Within r2SCAN meta-GGA, Hf2Ti5N7 (No. 12) (C2/m ordering, 43% unlike pairs) is found to have a density of 8.067 g/cm³, a mean distance to the nearest neighbour of 2.105 Å, a lattice constant a of 9.704 Å, a lattice constant b of 4.336 Å, a lattice constant c of 6.866 Å and a β of the conventional cell of 98.33 °. In2PAs (P-4m2) was studied in DFT (PBEsol), where its density equals 5.231 g/cm³, its mean distance to the nearest neighbour equals 2.572 Å, its lattice constant a equals 4.224 Å, its lattice constant c equals 5.970 Å and its shortest distance from In to another atom equals 2.558 Å. Within DFT (PBE), GeZn2O4 (No. 121) is found to have a density of 4.645 g/cm³, a mean distance to the nearest neighbour of 1.843 Å, a lattice constant a of 4.809 Å, a lattice constant c of 8.267 Å and a mean distance from the Zn site to its 4 nearest neighbours of 2.000 Å. Experimentally, GeZn2O4 (R-3) has a density of 4.823 g/cm³. Within DFT (PBE), W2NbCN2 (No. 156) is found to have a density of 13.00 g/cm³, a mean distance to the nearest neighbour of 2.189 Å, a lattice constant a of 2.926 Å, a lattice constant c of 8.621 Å and a mean distance from the W site to its 6 nearest neighbours of 2.191 Å. Within DFT (PBE), HgPbAsBi (No. 160) is found to have a density of 7.781 g/cm³, a mean distance to the nearest neighbour of 2.777 Å, a lattice constant a of 4.657 Å, a lattice constant c of 23.58 Å and a mean distance from the Pb site to its 4 nearest neighbours of 2.927 Å. Pb2ZrSnO6 (No. 99) was studied in DFT (PBEsol), where its density equals 8.505 g/cm³, its mean distance to the nearest neighbour equals 2.138 Å, its lattice constant a equals 5.796 Å, its lattice constant c equals 4.187 Å and its mean distance from the Sn site to its 5 nearest neighbours equals 2.044 Å. Within r2SCAN meta-GGA, HfTi3Si4 (No. 26) is found to have a density of 5.874 g/cm³, a mean distance to the nearest neighbour of 2.494 Å, a lattice constant a of 3.667 Å, a lattice constant b of 10.12 Å and a lattice constant c of 6.621 Å. Within DFT (PBE), Sc2Al (P63/mmc) is found to have a density of 3.043 g/cm³, a mean distance to the nearest neighbour of 2.909 Å, a lattice constant a of 4.893 Å, a lattice constant c of 6.153 Å and a mean distance from the Al site to its 11 nearest neighbours of 3.084 Å. As measured, it has a = 4.888, c = 6.166 Å (Ni2In type, powder, X-ray diffraction).